[r2SCAN+rVV10] orthorhombic MgSb₂Sn₂ [No. 36]: mean Bader effective charge Q_B of Mg = 1.52 e, mean Bader effective charge Q_B of Sn = 0.27 e, mean Bader effective charge Q_B of Sb = -1.03 e
[r2SCAN] orthorhombic Ag₅Pd [No. 71]: mean Bader effective charge Q_B of Pd = -0.24 e, mean Bader effective charge Q_B of Ag = 0.05 e
[r2SCAN] tetragonal AgCa₂CoN [No. 123]: mean Bader effective charge Q_B of Ca = 1.36 e, mean Bader effective charge Q_B of Co = 0.04 e, mean Bader effective charge Q_B of Ag = -1.19 e, mean Bader effective charge Q_B of N = -1.58 e
[r2SCAN] La3Rh3Sn [Cmcm]: mean Bader effective charge Q_B of La = 1.31 e, mean Bader effective charge Q_B of Rh = -1.19 e, mean Bader effective charge Q_B of Sn = -0.38 e
[r2SCAN] alpha-boron oxide [No. 152]: mean Bader effective charge Q_B of B = 2.45 e, mean Bader effective charge Q_B of O = -1.63 e
[r2SCAN] monoclinic Li₄O₈P₂Zn [No. 14]: mean Bader effective charge Q_B of Li = 0.90 e, mean Bader effective charge Q_B of Zn = 1.38 e, mean Bader effective charge Q_B of P = 3.87 e, mean Bader effective charge Q_B of O = -1.59 e
[r2SCAN+rVV10] monoclinic Dy₂K₃S₆Sm [No. 12]: mean Bader effective charge Q_B of K = 0.80 e, mean Bader effective charge Q_B of Sm = 1.95 e, mean Bader effective charge Q_B of Dy = 1.97 e, mean Bader effective charge Q_B of S = -1.38 e
[r2SCAN+rVV10] orthorhombic BrGaGe [No. 63]: mean Bader effective charge Q_B of Ga = 0.72 e, mean Bader effective charge Q_B of Ge = -0.20 e, mean Bader effective charge Q_B of Br = -0.52 e